DFT results

PBEsol run on Y2Sc8AlGaN12 in Cm (remark: doubtful: it relaxed to a cell whose proportions differ from the given one's by over 8%) finished: volume = 11 Å³ per atom
PBEsol+SOC run on Sc5P4O in I4 finished: density of states N(E) averaged over approximately E_F ± 0.4 eV = 0.224 states/eV per atom